DFT results

[the study of a defect (r²SCAN, against HSE06's band edges)] Bi₃ScO₆ (R3̄), Cu at an interstitial site: E_f(defect) at EF = (EV + EC)/2 for the most favorable chemical potentials = 1.58 eV, midgap interstitial formation energy E_form relative to the elemental phase = 1.58 eV